interstitial O near the interface of SiO2 on the polar faces of 4H-SiC, 0.4 Å into the amorphous SiO2 from interface 2, the C face, (000-1), of 4H-SiC against SiO2, bonded to 1 C + 1 Si at charge +1, bonded to 3 Si at charge -2
functional: r²SCAN
remark: one site in one model; a metastable level in HSE06; the same calculation in HSE06 missed its lab check
Fermi level above the 4H-SiC VBM at which charge states -1 and -2 have equal formation energy: 2.38 eV